DFT results

## Zn3SSe2 (P3m1, No. 156), Cl substitutional on S, 1 in 4
r2SCAN meta-GGA results
cell length a: 3.987 Å
lattice constant c: 9.714 Å
mean dopant–neighbour distance over the 4 closest atoms: 2.585 Å
ΔV_atom/V_atom: 2.966 %

## Nb2WVO8(010) (Cmm2, No. 35), 10.2 Å film
DFT (PBEsol) results
remark: not the ground state
surface energy: 1.03 J/m^2

## W3MoS7Te (Cm, No. 8), two-dimensional structure, 1 layer
r2SCAN+D3(BJ) results
me*: 0.38 m_e

## thortveitite-type Y2Si2O7(110), 10.7 Å film
PBE0@PBE results
calculated minimum direct energy gap: 6.709 eV

## Cu2GeSe3(010) (Cc, No. 9), 17.6 Å film
DFT (PBEsol) results
average nearest-neighbor distance: 2.371 Å
geometric slab thickness excluding atomic radii: 16.21 Å
shortest interatomic distance: 2.327 Å

## NaGaTe2(101) (I4/mcm, No. 140), 7.8 Å film
HSE06@PBE results
CBM depth below vacuum: 3.63 eV

## ordered Sb2Se1.5Te1.5 (C2/m, No. 12)
MACE-MPA-0 (machine-learned potential) results
atomic volume: 31.9 Å³/atom

## CsAgO (I4/mmm)
SevenNet-l3i5 (machine-learned potential) results
elastic stiffness coefficient c44: 6.16 GPa
ν_VRH: 0.332
polycrystalline longitudinal sound velocity: 2.614 km s⁻¹
transverse acoustic velocity vT in polycrystalline form: 1.311 km s⁻¹
Debye temperature derived from elastic moduli: 143.1 K